Computed values

TlScF6 [R-3] by r2SCAN+rVV10 => average volume per atom 14.3 Å³ per atom
Tl2Ti2O7 [Fd-3m] by r²SCAN => average volume per atom 11.8 Å³ per atom
RuB2S3 [P6322] by r²SCAN => average volume per atom 13.4 Å³ per atom
BaYAuTe3 [Cmcm] by r²SCAN => average volume per atom 32.4 Å³ per atom
YCdF5 [C2/c] by r²SCAN => average volume per atom 12.4 Å³ per atom
Zr4As3Te2 [P-3m1] by GGA-PBEsol => average volume per atom 22.6 Å³ per atom
Ba2CuO3 [Immm] by r²SCAN => average volume per atom 17.0 Å³ per atom
Mg5SiAs2 [R-3m] by r²SCAN => average volume per atom 21.2 Å³ per atom
NbSiS [Immm] by GGA-PBE => average volume per atom 16.6 Å³ per atom
ThPt6B2 [P6/mmm] by r²SCAN => average volume per atom 16.8 Å³ per atom
TiP2O7 [P21] by r2SCAN+rVV10 => average volume per atom 12.8 Å³ per atom
BPSe2S2 [P1] by r2SCAN+rVV10 => average volume per atom 20.6 Å³ per atom